Compound  Space group  Case  Theory  Remark  Result  measured
Al7P3As4  R3m  neutral arsenic on the aluminum site (site 1 of 7), 42 atoms/cell  r2SCAN meta-GGA  -  mean outward shift of the defect site's first shell of neighbours 0.143 Å; largest shift of a host atom 0.213 Å  -
Cu3Ge (copper germanide)  I4/mmm  (100) surface plane, 7.3 Å thick film  PET-MAD-S 1.6 (machine-learned potential)  -  surface energy 1.32 J/m2  -
ScZrZn2  Fm-3m  (110) surface plane, 11.6 Å thick film  HSE12s+SOC  -  work function 4.02 eV  -
CsMnAs  P4/nmm  neutral manganese on the arsenic site, vs. pure elements, 24 atoms/cell  DFT (PBEsol)  doubtful: this method may have relaxed the cell to another structure than the given one  formation energy 4.48 eV  -
H4Hg2N2BrCl  Pmm2  -  r2SCAN+D3(BJ)  -  bulk modulus 34 GPa  -
Au7Ag5  C2/m  (010) surface plane, 4.3 Å thick film  DFT (PBEsol)  -  work function 5.06 eV  -
scheelite-type lutetium phosphate  -  (001) surface plane, 8.2 Å thick film  HSE06 hybrid DFT  -  mean distance to the nearest neighbour 1.663 Å; distance between the film's outermost nuclei 7.222 Å; shortest distance between two atoms 1.531 Å  -
CaNi2Ga  P63/mmc  neutral vacancy on the nickel sublattice, 32 atoms/cell  SCAN+rVV10  -  density of states within about 0.4 eV of the Fermi level 0.586 states/eV per atom  -
ordered Hf0.6Zr0.4S0.2Se1.8  Cm  sheet, 1L nanosheet  HSE06+D3  -  computed smallest direct gap 1.319 eV  -
MgPbS2  C2/m  -  DFT (PBEsol)  -  formation energy -0.96 eV/atom  -
ordered In0.5Al0.5As0.5Sb0.5  Pmn21  (100) surface plane, 6.5 Å thick film  HSE12  doubtful: it includes the strain energy of another functional's geometry  surface energy 0.57 J/m2  -
CoSi (cobalt monosilicide)  Pnma  (100) surface plane, 10.6 Å thick film  r2SCAN+rVV10  -  surface energy 3.06 J/m2  -
BeCd3TeSe3  R3m  -  DFT (PBEsol)  -  electron effective mass 0.10 m_e  -
Ni4Au2CuAgPb8  C2/m  -  MACE-MPA-0 (machine-learned potential)  -  formation energy 0.06 eV/atom  -
InGaAl2B2Sb6  C2  -  DFT (PBEsol)  -  formation energy 0.22 eV/atom  -
FrRb3Se2  P-4m2  neutral vacancy on the francium sublattice, 24 atoms/cell  LAK  -  net spin moment of the cell 1 μB; largest spin moment on one atom 0.084 μB  -
Rb3NaW2O8  P-3m1  P substituting for O (2-fold site), 1 in 16  r2SCAN meta-GGA  -  net spin moment of the cell 1 μB; largest spin moment on one atom 0.440 μB  -
Ta4Mo3  P6/mmm  -  OFR2  -  computed band gap 0.00 eV  -
Ti2FeIr2PdGa2  P-4m2  -  HISS  -  computed band gap 0.00 eV  -
La3Cu2Al3  P21/m  Zn substituting for Al (9-fold site), 1 in 12  DFT-LDA  doubtful: it includes the strain energy of another functional's geometry  substitution energy 0.20 eV  -
CoNi2Sb  P4/mmm  -  optB88-vdW  -  density of states within about 0.4 eV of the Fermi level 0.893 states/eV per atom  -
TiFeNiAl  F-43m  neutral vacancy on the nickel sublattice, vs. pure elements, 32 atoms/cell  r2SCAN+rVV10  -  formation energy 2.15 eV  -
SrRuSi2  -  (010) film, approximately 8 Å thick, indexed in the ordered unit cell, with Fe on the outermost Ru sites  DFT (PBEsol)  -  mean distance to the nearest neighbour 2.507 Å; height between the outermost atoms 6.511 Å; distance from a replaced site to the nearest atom of the rest of the film 2.249 Å  -
Y2HfN3  I4/mmm  -  DFT (PBEsol)  -  formation energy -1.86 eV/atom  -
Mg2CdS2Se  Cmc21  (010) surface, 3.6 Å film  HSE06 hybrid DFT  -  electron affinity 2.81 eV  -
ordered CaAl0.5Ga3.5  C222  -  r2SCAN meta-GGA  -  volume 19.8 Å³/atom  -
Mg2Au2Ag3  C2/m  (100) surface plane, 8.8 Å thick film  DFT (PBEsol)  -  surface energy 1.21 J/m2  -
BaZrO3 (barium zirconate)  I4/mcm  carbon on the oxygen site (6-fold site), dopant: C, 4.17%  HSE06 hybrid DFT  -  computed widest gap near the Fermi level 2.220 eV; computed gap between filled and empty levels 2.220 eV; net spin moment of the cell 2 μB; largest spin moment on one atom 0.710 μB  undoped BaZrO3 (cubic perovskite, Pm-3m): band gap 5.3 eV
CsCl-type nickel monoaluminide  -  tungsten on the nickel site, sublattice concentration 1/16  optB88-vdW  doubtful: it includes the strain energy of another functional's geometry  substitution energy 2.34 eV  -
stannite Cu2HgSnSe4  I-42m  silicon on the tin site, sublattice concentration 1/5  r2SCAN meta-GGA  -  substitution energy -0.04 eV  -
ScAlTiO5  Cmc21  chlorine on the oxygen site (site 1 of 5), sublattice concentration 1/30  r2SCAN meta-GGA  -  net spin moment of the cell 1 μB; largest spin moment on one atom 0.481 μB  -
Y2ZnGeN4  Pm  As substituting for N (next to 2 Ge), 1 in 16  SevenNet-l3i5+D3(BJ) (machine-learned potential)  -  substitution energy -0.94 eV  -